Computed values

1. In-site Mg near the a-HfO<sub>2</sub>/a-In<sub>2</sub>O<sub>3</sub> interface, depth in a-In<sub>2</sub>O<sub>3</sub> = 3.0 Å, relative to interface 1: TASK (remark: one site in one model; shallow levels aren't counted; includes a wider rearrangement of the stack) stable charge with the Fermi level at the VBM of amorphous In2O3 1 e, stable charge with the Fermi level at the CBM of amorphous In2O3 -1 e